Task: estimate the r2SCAN with spin-orbit coupling result for CsHgSb (P-6m2, hexagonal).
Answer: band gap calculated with r2SCAN including spin-orbit coupling 0.26 eV

Q: What does r2SCAN with spin-orbit coupling give for silver indium selenide (R-3m, rhombohedral)?
A: The band gap calculated with r2SCAN including spin-orbit coupling is 0.00 eV and the topologically nontrivial band gap (r2SCAN) is 0.00 eV.

Task: estimate the r2SCAN with spin-orbit coupling result for SrZnSb2 (I4/mmm, tetragonal).
Answer: band gap calculated with r2SCAN including spin-orbit coupling 0.00 eV and topologically nontrivial band gap (r2SCAN) 0.00 eV

Task: estimate the r2SCAN with spin-orbit coupling result for CaAgSb (Pnma, orthorhombic).
Answer: band gap calculated with r2SCAN including spin-orbit coupling 0.09 eV

Q: What does r2SCAN with spin-orbit coupling give for CaAuSb (P6_3mc, hexagonal)?
A: The band gap calculated with r2SCAN including spin-orbit coupling is 0.00 eV and the topologically nontrivial band gap (r2SCAN) is 0.00 eV.

Task: estimate the r2SCAN with spin-orbit coupling result for BaMgPb (P4/nmm).
Answer: band gap calculated with r2SCAN including spin-orbit coupling 0.00 eV and topologically nontrivial band gap (r2SCAN) 0.00 eV

Q: What does r2SCAN with spin-orbit coupling give for BiTeCl (P63mc)?
A: The band gap calculated with r2SCAN including spin-orbit coupling is 0.62 eV and the topologically nontrivial band gap (r2SCAN) is 0.00 eV.

Task: estimate the r2SCAN with spin-orbit coupling result for tungsten diselenide (C2/m, monoclinic).
Answer: band gap calculated with r2SCAN including spin-orbit coupling 0.00 eV and topologically nontrivial band gap (r2SCAN) 0.00 eV